First-principles data

crystal, space group, theory, lowest zone-center optical phonon frequency (negative if imaginary) [cm-1]
K2NaCrH6 (potassium sodium chromium hydride), Fm-3m, DFT (PBEsol), 130.8